First-principles data

Task: estimate the PBEsol+U result for the (010) facet of monoclinic CrF2 (space group P21/c, #14) (4.6 Å film).
Answer: total magnetic moment per atom 1.33 μB per atom

Task: estimate the r²SCAN result for a Mo dopant on an As site (MoAs) in tetragonal NbAsO5 (space group P4/nmm, #129) (1 in 4).
Answer: average distance from the impurity site to the 4 nearest atoms 1.790 angstrom and relative variation of the volume per atom 1.889 %

Task: estimate the PBEsol result for TiNbCN (space group P4/mmm).
Answer: atomic volume 10.2 Å^3/atom

Q: What does LDA give for the (100) facet of tetragonal Ag2HgSiTe4 (space group I-42m, #121) (6.2 Å film)?
A: The conduction band minimum below the vacuum level is 4.35 eV.

Task: estimate the PET-OMat-S (machine-learned potential) result for orthorhombic In2AlP2Sb (space group Imm2, #44).
Answer: atomic volume 27.5 Å^3/atom

Task: estimate the PBE result for the (100) facet of monoclinic HfZr5N6 (space group C2/m, #12) (20.7 Å film).
Answer: average distance from each atom to its closest neighbor 2.256 angstrom, extent of the slab's atomic coordinates along the surface normal 18.52 angstrom and min. internuclear distance 2.168 angstrom

Task: estimate the PBE result for Li4AgAuF10 (space group Amm2).
Answer: atomic volume 15.0 Å^3/atom

Q: What does BLYP give for the (010) facet of orthorhombic HfZrSi2 (space group Pmc21, #26) (15.9 Å film)?
A: The density of states within about 0.2 eV of the Fermi energy is 0.576 states/eV per atom.

Q: What does PBEsol give for the (010) facet of monoclinic PtNiGeSi (space group P21/m, #11) (3.6 Å film) (remark: doubtful: it includes the strain energy of another functional's geometry)?
A: The E_surf is 1.30 J/m^2.

Task: estimate the PBE result for double perovskite La2CoRuO6.
Answer: atomic volume 12.6 Å^3/atom

Q: What does HSE06 give for trigonal C7Si (space group P3m1, #156)?
A: The theoretical band-gap energy is 1.91 eV.

Task: estimate the SevenNet-0 (machine-learned potential) result for the (100) surface of NaAs (space group P212121) (5.9 Å film).
Answer: E_surf 0.28 J/m^2

Task: estimate the vdW-DF-C09 result for a neutral missing N atom (VN) in trigonal InAlNSb (space group P3m1, #156) (36-atom cell, from the pure elements) (remark: doubtful: it includes the strain energy of another functional's geometry).
Answer: E_f 0.68 eV

Task: estimate the PBEsol result for the (001) facet of monoclinic RuNi2Cu2 (space group C2/m, #12) (12.2 Å film).
Answer: average distance from each atom to its closest neighbor 2.462 angstrom, extent of the slab's atomic coordinates along the surface normal 11.23 angstrom and min. internuclear distance 2.426 angstrom

Task: estimate the AM05 result for a neutral S vacancy in BaPbSO6 (space group F-43m) (36-atom cell, from the pure elements).
Answer: E_f 6.89 eV

Q: What does EAM (force field) give for triclinic Fe4Pt4NiPd3 (space group P1, #1)?
A: The incompressibility is 211 GPa.